Computed values

Sb at the Zr position in Ba2ZrPbO6 (space group P4/mmm) (1/4 substitution) was studied in DFT-PBE, where its unit cell dimension a equals 6.073 Å, its lattice parameter c equals 4.279 Å, its average bond length at the dopant site (6 nearest neighbors) equals 2.040 Å and its ΔV/V (per-atom volumes) equals 0.740 %.
Zn substituting for Mg in MgHf2N3I (space group P4/mmm) (1 in 4) was studied in DFT-PBE, where its unit cell dimension a equals 3.170 Å, its lattice parameter c equals 10.60 Å, its average bond length at the dopant site (6 nearest neighbors) equals 2.259 Å and its ΔV/V (per-atom volumes) equals -0.084 %.
Within DFT-PBE, Sr2HfTiO6 (space group I4/m) is found to have a unit cell dimension a of 5.671 Å, a lattice parameter c of 8.132 Å, a calculated density of 6.319 g/cm^3, a mean NN distance of 2.122 Å and a shortest interatomic distance d_min of 1.981 Å.
Within DFT-PBEsol, Ta at the Ti position in rutile titania (25% Ta doping, -1% biaxial strain in the (001) plane) is found to have a unit cell dimension a of 4.548 Å, a lattice parameter c of 3.022 Å, an average bond length at the dopant site (6 nearest neighbors) of 1.974 Å and a ΔV/V (per-atom volumes) of 2.183 %.